N12 predicts that a neutral bismuth-on-palladium antisite (Bi_{Pd}) (site 5 of 5) in BiAuPd14 (space group P4/mmm, tetragonal) (32-atom cell, μi = μi(pure element)) (remark: doubtful: it includes the strain energy of another functional's geometry) has an E_form of -1.14 eV.
DFT (PBEsol) predicts that the neutral lanthanum vacancy (V_{La}) in CrCoLa2O6 (space group R-3, rhombohedral) (40-atom cell, μi = μi(pure element)) has an E_form of 7.68 eV.
HSE06+D3(BJ) predicts that the neutral vanadium vacancy (Vac_{V}) in V2MgCl6 (space group C2/m, monoclinic) (27-atom cell, μi = μi(pure element)) (remark: not the ground state; doubtful: it includes the strain energy of another functional's geometry) has an E_form of 4.00 eV.
PET-OMat-S (machine-learned potential) gives a neutral Au-on-Sc antisite in ScVAu4 (space group P4/mmm) (24-atom cell, from the pure elements) an E_form of 2.60 eV.
DFT (LDA) gives a neutral tellurium-on-hafnium antisite (Te_{Hf}) in ZrHfCTe (space group P-3m1, trigonal) (32-atom cell, μi = μi(pure element)) (remark: doubtful: it includes the strain energy of another functional's geometry) an E_form of 5.34 eV.
DFT (PBEsol) predicts that a neutral germanium-on-magnesium antisite (Ge_{Mg}) in Ag2MgGeTe4 (space group I-42m, tetragonal) (32-atom cell, μi = μi(pure element)) has an E_form of 2.02 eV.
mBEEF predicts that a neutral Pt interstitial in La3Pt2NiZn3 (space group P-62m) (27-atom cell, from the pure elements) (remark: doubtful: it includes the strain energy of another functional's geometry) has an E_form of -0.62 eV.
PET-MAD-S 1.6 (machine-learned potential) predicts that the neutral silicon vacancy (V_{Si}) (site 4 of 6) in NbSi3C4 (space group Pm, monoclinic) (32-atom cell, μi = μi(pure element)) has an E_form of 4.77 eV.
DFT (r2SCAN) predicts that the neutral cobalt vacancy (V_{Co}) in Al2CoHf (space group P4/mmm, tetragonal) (32-atom cell, μi = μi(pure element)) (remark: doubtful) has an E_form of 1.13 eV.
BLYP predicts that a neutral carbon interstitial defect (C_{i}) in OsZrAs (space group P31m, trigonal) (27-atom cell, μi = μi(pure element)) (remark: doubtful: it includes the strain energy of another functional's geometry) has an E_form of 1.50 eV.
DFT (PBEsol) predicts that the neutral nitrogen vacancy (V_{N}) in ordered Hf0.5Ti0.5N (space group I41/amd, tetragonal) (32-atom cell, μi = μi(pure element)) has an E_form of 3.36 eV.
TM predicts that a neutral H interstitial in AuHf (space group P4/nmm) (32-atom cell, from the pure elements) (remark: doubtful: it includes the strain energy of another functional's geometry) has an E_form of -0.86 eV.